Calculated properties

| Compound | Space group | Case | Theory | Remark | Result |
|---|---|---|---|---|---|
| Ga2O3 glass | - | reaction Ga-O + HF → Ga-F + H-O of one molecule with one Ga-O bond, in the transition state of attack at Ga bonded to 4 O, leaving O bonded to 3 Ga at 94° and 118° to the reacting bond, a single 1.84 Å bond selected for low TS energy | r2SCAN+rVV10 | a learned potential made the glass; the attacked bond doesn't fully break | imaginary frequency ω_i of the unstable mode in an otherwise rigid glass 161 cm-1; d(Ga–O) between the attacked and leaving atoms 1.92 Å; internuclear distance r between the attacked gallium and the fluorine of the attacking molecule 2.25 Å; distance d(F–H) between the molecule's F and the H being transferred 1.11 Å; O(leaving)–H(transferred) distance 1.25 Å |
| gaseous GeH2(CO) | - | name: carbonyldihydridogermanium | binary-encounter-Bethe (BEB) theory on Hartree-Fock orbitals with an ωB97M-V threshold | this method missed its lab check | peak electron-impact TICS 7.08 Å² |
| an N vacancy near the interface of pseudomorphic Al0.5Ga0.5N on GaN(0001) | - | 0.9 Å into the GaN from interface 2, the N face, (000-1), of GaN against Al0.5Ga0.5N, at a site bonded to 1 Al + 3 Ga | HSE06 hybrid DFT | one site in one model | net spin moment, q = +2 1 μ_B; closest Ga–Ga distance across the vacancy at charge +2 3.48 Å; largest Hirshfeld-projected spin on any one atom, an Ga atom, charge state +2 0.17 μ_B |
| polar Pca2₁ phase of ZrO2 doped with N on 3.12% of anion sites and compensated by vacancies on 1.56% of O sites | - | pseudomorphic to the polar phase's (001) plane biaxially strained by -2%, adopting its own minimum-energy orientation, Zr32O61N2 cell | r2SCAN meta-GGA | not checked against measurements | theoretical bandgap (counting any defect levels) 3.8 eV |
| the reaction AlH3(N(CH3)3)* → AlH3* + N(CH3)3* on Al-terminated Al3Ta(110) precovered with 17.2 Al per nm² | - | 1.4 nm² cell | optB88-vdW//rev-vdW-DF2 | the same calculation in rev-vdW-DF2 missed its lab check on clean surfaces' barriers | forward activation barrier from the adsorbed reactant 0.76 eV; saddle-point energy with respect to the gaseous reactant 0.02 eV; ΔE_TS relative to the clean surface (gas-phase reference for both) 1.01 eV |
| interfacial Si at coincident Rh(111)/TiN(001) | - | 1 solute per 1.00 nm², 16:11 surface unit cell match, twist angle 4.3°, TiN strain 2.4% and -0.8% | r2SCAN meta-GGA | not checked against measurements; an idealized interface, with no sites tried inside the TiN | segregation energy at the most stable site, relative to a substitutional site in bulk Rh (negative = favorable segregation) -0.16 eV |
| Ga-Zn-O in the amorphous phase (Ga:Zn at. ratio 5:1) | - | O atom (bonded to 3 Ga; 2.43 Å from the defect) at interstitial H (charge +1; as a hydroxyl; nearest metals Ga at 2.4 Å, Ga at 2.4 Å, Ga at 2.8 Å, Ga at 3.0 Å and Ga at 3.1 Å) | r2SCAN meta-GGA | not checked against measurements; a learned potential made the glass; without the cell's charged background, about 0.2 eV higher per unit of positive charge; with the core hole its sign may differ | O 1s XPS binding energy shift (initial-state approximation) referenced to the mean of all O sites in the defect-free film -0.11 eV; defect-induced initial-state shift in the O 1s binding energy of the same atom 0.19 eV |
| hydroxylated wurtzite ZnO(0001) with 5.6 bridging OH/nm² | - | reaction O-Sn(OMe)3* + H2O → O-Sn(OH)(OMe)2* + MeOH (co-reactant's ligand exchange; following O-H* + Sn(OMe)4 → O-Sn(OMe)3* + MeOH; the grafted Sn is bonded to one O and one OH of the surface), 1.08 nm² surface cell | transition-state theory on HSE06-D3(BJ)//r2SCAN+rVV10 | r2SCAN+rVV10 missed its lab check on barriers; a higher saddle may lie on the way; the barrier may be largely the molecule's release from another site; the polar slab has an unscreened field; the products lie above the transition state | log10 r (r in s⁻¹ per free site), from the gas phase at 1 Torr and 300 °C 4.7; log10 r (r in s⁻¹ per free site), from the gas phase at 1 Torr and 400 °C 4.3; log10 k_ads→TS (k in s⁻¹) at 100 °C 2.4; log10 k_ads→TS (k in s⁻¹) at 200 °C 4.9; log10 k_ads→TS (k in s⁻¹) at 300 °C 6.5; log10 k_ads→TS (k in s⁻¹) at 400 °C 7.6 |
| amorphous mixed oxide of indium, gallium and zinc in the atomic proportions 2:1:3 | - | In atom (bonded to 6 O at 2.05 to 2.37 Å), melt-quench model no. 6, without defects | r2SCAN with semicore states | such values missed their lab check, which had only other elements; a learned potential made the glass | ¹¹⁵In NQCC (C_Q) 286 MHz |
| CH3O(ads) → HCHO(ads) + H(ads) on Al-terminated NiAl(100) | - | - | r2SCAN+rVV10//rev-vdW-DF2 | not checked against measurements | Δ_rE for separately adsorbed species -0.10 eV |
| SiOCN (amorphous, 11 at% H, model formula Si40O40N18C10H14) | - | reaction Si-N + HBr → Si-Br + H-N of one molecule with one Si-N bond, one typical scissile bond of 1.78 Å, first coordination shell of the attacked Si: 1 O, 2 N, 1 C, of the leaving N: 3 Si at 109° and 126° from the bond | transition-state theory on r2SCAN+rVV10 | not checked against measurements; the glass is a bond-switching model; the attacked bond doesn't fully break; no tunnelling or back reaction | log10(A/s⁻¹) at 900 °C (ZPE term included in A) 12.7 |
| free sheet of graphene | - | one impact of a neutral 25 eV Kr atom, incident along the normal, aimed at a point 0.1 Å from the highest C atom, on a line that passes 0.10 Å from C at the top and 1.36 Å from C at the top, slab at 0 K, at the moment of the greatest force on the projectile | PBEsol on r2SCAN geometries | not checked against measurements; one trajectory, not a mean | system potential energy measured from that of the unperturbed target and the free projectile 9.42 eV |
| ditungsten nitride | I41/amd | unsupported 1.13-nm-thick nanosheet with (101) faces, made, 18 atomic layers thick, W termination on both surfaces, each cut 0.94 Å above the underlying N/W plane | PBEsol on rescaled r2SCAN geometries | functionals differ widely on its moments | highest atom-resolved magnetic moment 0.00 μ_B |
| θ-tantalum mononitride | - | vacancy–S defect pair (V_N–S_N), in the lowest-energy configuration along its migration path | r2SCAN meta-GGA | not checked against measurements | local magnetic moment on the solute atom 0.0 μ_B; change in total magnetic moment due to the defect 1.5 μ_B |
| Cu2Al3 | P-3m1 | suspended 0.99 nm diameter [10-10]-oriented nanowire, 38 atoms/cell, cell formula Al22Cu16 | RPBE on rescaled r2SCAN geometries | this method missed its lab check on elements' work functions; run without spin, though it may be magnetic | electron work function 4.27 eV |
| SiH4 adsorbed on Si-terminated MnP-type RhSi(011) (axes b < a < c) precovered with 4.4 CH2CHCH2 per nm² | - | surface cell area 1.58 nm² | RPBE//rev-vdW-DF2 | the same calculation in rev-vdW-DF2 missed its lab check on clean surfaces | binding energy to the surface (negative if bound) 0.08 eV |